compound	system	method	remark	result
an O vacancy holding one H in amorphous In-Ga-Zn oxide (In:Ga:Zn = 4:1:1)	-	r2SCAN meta-GGA	a learned potential made the glass; not checked against measurements; in r2SCAN it would probably ionise first at some sites	site-to-site standard deviation of the minimum single-hop barrier from metal-bound H to a hydroxyl, q = +1 0.24 eV; site-to-site standard deviation of the lowest H hopping barrier, metal-to-metal hops, q = +1 0.73 eV
gas-phase insertion SiH(N(CH3)2)3 + SiH2 → CH3N(CH3)Si(N(CH3)2)(SiH3)N(CH3)CH3	-	ωB97X-D3(BJ)	-	Hirshfeld charge on the less positive Si at the reaction site in the product 0.15 e; Hirshfeld charge on the more positive Si at the reaction site in the product 0.35 e
hydroxylated m-ZrO2(-111) slab with 4.5 bridge-bonded OH per nm² of surface	C atom (bonded to 3 H and Si; one of 2 alike) of intact adsorbed SiMe2(NMe2)2, coverage 0.75 × 10¹⁴ cm⁻²	r²SCAN ΔSCF on r²SCAN+rVV10 geometries	its lab check passed, but had no case like this; a bond of the surface opens	C 1s XPS peak position on a binding-energy scale zeroed at the adsorbate-free surface's vacuum level and calibrated with one measured line 289.57 eV
dehydrated amorphous SiO2 with 1.4 free OH groups per nm² and strained, exposed Si atoms	reaction PH3 → PH2* + H* (with the H going to the surface's O, opening one of the surface's Si-O bonds), simulation cell cross-section 1.45 nm²	r²SCAN+rVV10	one patch of a glass that a learned potential made; the slab has a lower form	transition-state Bader charge of the reacting O atom -1.53 e; transition-state Bader charge of the reacting Si atom 3.20 e; transition-state Bader charge of the reacting P atom 0.98 e; transition-state Bader charge of the reacting H atom 0.06 e
dissociation of Al(CH3CH(CH2)CH3)2Cl* into Al(CH3CH(CH2)CH3)2* and Cl* on Al/Ir-terminated IrAl(110)	-	optB88-vdW//rev-vdW-DF2	the same calculation in rev-vdW-DF2 missed its lab check; an adsorbate has partly split; the saddle has no imaginary mode on a rigid slab; the saddle is mainly another motion than the bond's breaking	transition-state energy relative to the adsorbed reactant 0.19 eV
CH3CCH3 adsorbed on Si-terminated NiSi2(111)	-	rev-vdW-DF2	this method missed its lab check	ΔE_form (ref. CH4(g) and H2(g)) 2.34 eV
V_O near the m-HfO2(001)/a-SiO2 interface	m-HfO2, 3.4 Å from interface 1, 3×Hf coordination	HISS	one site in one model; shallow levels aren't counted; the defect moves or rebonds away from this site	stable charge state (EF at VBM of monoclinic HfO2) 2 e; lowest-energy charge state with EF at the CBM of monoclinic HfO2 -2 e
clean Cu(111)	full inhibitor layer of methoxytrimethylsilane (bound by SiMe3(OMe) → SiC4H11O* + ½ H2), 1.48 nm² supercell, coverage of 2.7 molecules/nm²	optB88-vdW//r²SCAN+rVV10	r2SCAN+rVV10 missed its lab check on layers' densities and losses; the full layer is bonded otherwise than a lone molecule; the full layer is unfavourable at 200 °C and 100 Pa; this layer may not form	mean ΔE_rxn per molecule 0.09 eV; reaction energy for re-adsorption of the most weakly bound molecule 0.03 eV
Al(Me-amd)(C2H5)2 on NiAl(110) terminated by both Al and Ni	Me-amd: N,N'-dimethylacetamidinate	rev-vdW-DF2	-	longest carbon-nitrogen bond length in the adsorbate 1.48 Å
SrTiO3 in its perovskite form	(001) film at +0.5% biaxial strain, space group Ima2, pseudocubic axes a ≤ b	DFT (PBEsol)	not checked against measurements; the cell is polar, so this may be a frozen ferroelectric's response; its symmetry isn't settled; omits the quantum motion that keeps real SrTiO3 non-polar	polarization estimated from nominal ionic charges 15.5 μC/cm²
amorphous In-Ga-O with In:Ga = 1:1	O atom (of a hydroxyl; neighbours In at 2.23 Å (which has 5 O), In at 2.27 Å (6 O), In at 2.43 Å (6 O); H at 0.980 Å; 0.98 Å from the defect) at an O vacancy holding two H (charge +2; as one H on metal and a hydroxyl; the missing O was bonded to 2 In and 1 Ga; nearest metals Ga at 1.9 Å, In at 2.3 Å, In at 2.3 Å, Ga at 3.6 Å and In at 3.7 Å)	LAK ΔSCF on r²SCAN geometries	a learned potential made the glass; without the cell's charged background, about 0.2 eV higher per unit of positive charge	O 1s chemical shift in binding energy, referenced to the average of all O sites in the defect-free film 1.63 eV
sphalerite ZnTe	fluorine dopant on a tellurium site	HSE06 hybrid DFT	this method missed its lab check	q_max (stable charge states) 1 e; lowest value of q among the stable charge states -1 e